Simulation summary

Ti2Pt2GeSi (space group R3m), (11-20) in-plane biaxial strain of +2% by DFT (PBEsol) => strain normal to the (11-20) plane -1.754 %
In2O3 (space group P3121), (11-20) in-plane biaxial strain of -1% by r2SCAN meta-GGA => strain normal to the (11-20) plane 0.924 %
Ge6Si5C (space group P3m1), (11-20) in-plane biaxial strain of -0.8% by DFT (PBEsol) => strain normal to the (11-20) plane 0.480 %
wurtzite AlSb, (11-20) in-plane biaxial strain of +1% by DFT (PBEsol) => strain normal to the (11-20) plane -0.644 %
InCrO3 (space group R3c), (11-20) in-plane biaxial strain of -2% by DFT (PBE) => strain normal to the (11-20) plane 1.701 %
18H-SiC (space group P3m1), -1% biaxial strain in the (11-20) plane by DFT (PBEsol) => strain normal to the (11-20) plane 0.370 %
La2Ni2I (space group P-6m2), (11-20) in-plane biaxial strain of -1.5% by DFT (PBEsol) => strain normal to the (11-20) plane 1.899 %
Co2ZrSi6 (space group P-3m1), (11-20) in-plane biaxial strain of -1% by DFT (PBE) => strain normal to the (11-20) plane 0.920 %
HfZrN2 (space group P-6m2), (11-20) in-plane biaxial strain of -1.5% by DFT (PBE) => strain normal to the (11-20) plane 0.852 %
TaNbC2 (space group P-6m2), (11-20) in-plane biaxial strain of +2.4% by DFT (PBE) => strain normal to the (11-20) plane -1.413 %
trigonal Se (space group P3221), +1% biaxial strain in the (11-20) plane by PBE+D3(BJ) => strain normal to the (11-20) plane -0.959 %
Ti (space group P6/mmm), -0.8% biaxial strain in the (11-20) plane by DFT-LDA => strain normal to the (11-20) plane 0.680 %